First-principles data

* chalcopyrite copper aluminum ditelluride, biaxially strained by -0.8% in the (001) plane: PBEsol calculated minimum direct energy gap 1.198 eV [experiment: unstrained CuAlTe2 (chalcopyrite, I-42d): band gap 2.06 eV (300 K)]
* SrCaPt$_2$Ge$_6$ in #38: PET-OMat-S (machine-learned potential) mean atomic volume 20.8 Å³ per atom
* YTi$_2$Rh$_3$ in #123, cell parameters taken from YHf$_2$Rh$_3$: r²SCAN average nearest-neighbour interatomic distance 2.772 angstrom, mean distance d$_{avg}$ of the 8 nearest atoms from the Ti site 2.728 angstrom
* CsMg2Cd2P3 in P4mm: SCAN calculated minimum direct energy gap 1.534 eV
* calcium pyrotantalate (Ca$_2$Ta$_2$O$_7$) in #227, 5 GPa: GAM lowest optical-branch frequency at the BZ center (negative for an imaginary mode) -38.92 cm⁻¹, average high-frequency dielectric constant 4.829, long-wavelength index of refraction (isotropic average) 2.197, linear birefringence (e-ray index minus o-ray index) 0.000
* LiBiOSe in #129, biaxially strained by -2.25% in the (001) plane: AM05+SOC mean atomic volume 17.1 Å³ per atom
* Y$_3$AuAg$_2$ in #164: r²SCAN DOS within ~0.2 eV of E$_F$ 0.590 states/eV per atom, ħω_p (directional average) 4.716 eV, unscreened plasma energy in the basal plane 4.766 eV, unscreened plasma frequency along c 4.616 eV, bulk resistivity × MFP, directional mean 13.39 10⁻¹⁶ Ω m², ρ$_{0λ}$ within the basal plane 13.16 10⁻¹⁶ Ω m²
* KInSe in #63: r²SCAN (remark: doubtful: the gap is so narrow that the bands may be inverted) directionally averaged hole effective mass (harmonic mean) 0.063 mₑ
* BaPtZn in #194, uniaxial [11$\bar{2}$0] strain of -1%: HSE06 mean atomic volume 26.3 Å³ per atom
* YPdP in #194: PET-OMat-S (machine-learned potential) lowest optical-branch frequency at the BZ center (negative for an imaginary mode) 58.40 cm⁻¹
* Ge$_2$N$_2$O in #36: DD-RSH-CAM calculated E$_g$ 5.75 eV
* TaWSi$_2$ in #38: HSE03 lowest optical-branch frequency at the BZ center (negative for an imaginary mode) 124.6 cm⁻¹
* Rb$_3$OI in #221: revTPSS ΔH$_f$ -1.25 eV per atom
* Be$_3$MgS$_3$Se in #156: B3LYP calculated E$_g$ 4.75 eV
* ScGa2AlO6 in C2/m: MACE-MPA-0+D3(BJ) (machine-learned potential) ΔH$_f$ -2.65 eV per atom
* CaZn$_2$PCl$_3$ in #6: PBEsol ΔH$_f$ -1.19 eV per atom